First-principles data

When CsCdBr3 (space group Pm-3m, no. 221) (on the lattice of CsPbBr3) is calculated with DFT-r2SCAN (remark: doubtful), the directional harmonic mean hole mass ⟨1/mh*⟩⁻¹ is 1.605 m0.

We ran DFT-PBEsol on Ga4Al2SbPAs4 (space group C2, no. 5) (-1% biaxial strain in the (001) plane) and found that its directional harmonic mean hole mass ⟨1/mh*⟩⁻¹ is 0.127 m0, its E(ε) − E(0) is 1.709 meV atom⁻¹ and its ⟨σ∥⟩ (tension positive) is -1.126 GPa.

When LaScO3 (space group P3m1, no. 156) is calculated with DFT (LDA), the directional harmonic mean hole mass ⟨1/mh*⟩⁻¹ is 2.093 m0.

We ran r2SCAN+D3(BJ) on HfPtS4 (space group P2/m, no. 10) (-0.75% biaxial strain in the (100) plane) and found that its directional harmonic mean hole mass ⟨1/mh*⟩⁻¹ is 0.656 m0, its E(ε) − E(0) is 1.243 meV atom⁻¹ and its ⟨σ∥⟩ (tension positive) is -1.227 GPa.

When Li3SrAlTe4 (space group P-43m, no. 215) (+2% biaxial strain in the (001) plane) is calculated with DFT-r2SCAN, the directional harmonic mean hole mass ⟨1/mh*⟩⁻¹ is 0.828 m0.

When Ba2ZrSnO6 (space group P4/mmm, no. 123) is calculated with DFT-PBE (remark: doubtful), the directional harmonic mean hole mass ⟨1/mh*⟩⁻¹ is 1.157 m0.

We ran DFT-PBEsol on GaAlN2 (space group P-6m2, no. 187) and found that its directional harmonic mean hole mass ⟨1/mh*⟩⁻¹ is 0.446 m0.

We ran DFT-PBEsol on Sc4InN5 (space group R-3m, no. 166) (+2% biaxial strain in the (0001) plane) and found that its directional harmonic mean hole mass ⟨1/mh*⟩⁻¹ is 0.591 m0, its E(ε) − E(0) is 12.70 meV atom⁻¹ and its ⟨σ∥⟩ (tension positive) is 8.801 GPa.

We ran AM05 on AlGa4P3As2 (space group R3m, no. 160) and found that its directional harmonic mean hole mass ⟨1/mh*⟩⁻¹ is 0.164 m0.

When a sheet of HfZrSn4S12 (+4% uniaxial strain along a shortest lattice vector, other dimensions held) is calculated with DFT-PBE, the directional harmonic mean hole mass ⟨1/mh*⟩⁻¹ is 2.043 m0, the E(ε) − E(0) is 12.48 meV atom⁻¹ and the uniaxial membrane stress (negative in compression) is 2.527 N/m.

When MgZn3O4 (space group P3m1, no. 156) is calculated with DFT-PBEsol, the directional harmonic mean hole mass ⟨1/mh*⟩⁻¹ is 0.676 m0.

We ran DFT (LDA) on GeSi4C5 (space group R3m) (-1.5% biaxial strain in the (0001) plane) and found that its directional harmonic mean hole mass ⟨1/mh*⟩⁻¹ is 0.592 m0.

We ran DFT-PBEsol on ScInSiGeO7 (space group P1, no. 1) (+1.2% biaxial strain in the (001) plane) and found that its directional harmonic mean hole mass ⟨1/mh*⟩⁻¹ is 2.098 m0, its E(ε) − E(0) is 2.282 meV atom⁻¹ and its ⟨σ∥⟩ (tension positive) is 2.443 GPa.

When HfSiC2 (space group P63mc, no. 186) is calculated with DFT-PBEsol, the directional harmonic mean hole mass ⟨1/mh*⟩⁻¹ is 0.359 m0, the Voigt–Reuss–Hill shear modulus is 56.52 GPa, the VRH-averaged elastic modulus E is 152.8 GPa, the elastic stiffness c11 is 290.4 GPa and the elastic stiffness c12 is 99.24 GPa.

When Ba2ZrHfO6 (space group P4/mmm, no. 123) is calculated with WC (remark: doubtful), the directional harmonic mean hole mass ⟨1/mh*⟩⁻¹ is 1.171 m0.

We ran DFT (LDA) on MgCd3S2Se2 (space group Amm2, no. 38) and found that its directional harmonic mean hole mass ⟨1/mh*⟩⁻¹ is 0.279 m0.

We ran GLLB-SC on tetragonal PbTiO3 (space group P4mm) and found that its directional harmonic mean hole mass ⟨1/mh*⟩⁻¹ is 0.604 m0.

We ran DFT-PBEsol on Cd2Zn8S8TeSe (space group Pm) (+1.5% uniaxial strain along [100]) and found that its directional harmonic mean hole mass ⟨1/mh*⟩⁻¹ is 0.306 m0, its E(ε) − E(0) is 1.011 meV atom⁻¹ and its stress along the uniaxial loading direction (positive for tension) is 1.140 GPa.

We ran DFT (LDA) on ZrTiO4 (space group Pc) (-1.2% biaxial strain in the (010) plane) (remark: doubtful) and found that its directional harmonic mean hole mass ⟨1/mh*⟩⁻¹ is 2.387 m0.

We ran GLLB-SC on spinel CdAl2O4 (space group Fd-3m, no. 227) (-0.8% uniaxial strain along [001]) (remark: doubtful) and found that its directional harmonic mean hole mass ⟨1/mh*⟩⁻¹ is 0.899 m0.

We ran PW91 on ZrO2 (space group P42/nmc) (+0.5% uniaxial strain along [001]) (remark: doubtful) and found that its directional harmonic mean hole mass ⟨1/mh*⟩⁻¹ is 1.243 m0.

We ran GLLB-SC on BeHgS2 (space group R3m) and found that its directional harmonic mean hole mass ⟨1/mh*⟩⁻¹ is 0.464 m0.

We ran DFT-r2SCAN on LiGaBr4 (space group Cmmm, no. 65) and found that its directional harmonic mean hole mass ⟨1/mh*⟩⁻¹ is 1.098 m0.

When Ca2In2O5 (space group C2/c) is calculated with DFT-PBEsol, the directional harmonic mean hole mass ⟨1/mh*⟩⁻¹ is 0.684 m0, the Voigt–Reuss–Hill shear modulus is 48.47 GPa, the VRH-averaged elastic modulus E is 127.3 GPa, the relative total energy (Ima2 phase taken as zero) is 76.24 meV atom⁻¹ and the Voigt-Reuss-Hill Poisson ratio ν_VRH is 0.313.